First-principles data

zinc-blende AlP (F-43m), Fe on Al's site, neutral, 5 unpaired electrons
functional: GGA-PBEsol
nearest-neighbor Fe–P distance (4 P atoms): 2.31 Å
Fe–P stretching force constant for the 4 nearest P neighbors: 5.9 eV/Å²